Simulation summary

r2SCAN+rVV10 gives Li3TlTiS4 [P-43m] an electron DOS mass mde of 5.0 m_e, a Nc at 300 K of 2.8e+20 cm^-3, an energy of the next conduction band above the lowest one of 0.25 eV, an effective mass of holes of 4.6 m_e, a mh* (DOS) of 16 m_e and a valence band effective density of states Nv at 300 K of 1.6e+21 cm^-3.